[PBE+D3(BJ)] S2 Se2 Sn1 Zr1 [#6], freestanding sheet, 3 layers: density of states within about 0.2 eV of the Fermi level = 0.173 states/eV per atom
[GGA-PBEsol] (100) Ge1 Si1 Ti1 surface [#43], 6.1 Å film: density of states within about 0.2 eV of the Fermi level = 0.771 states/eV per atom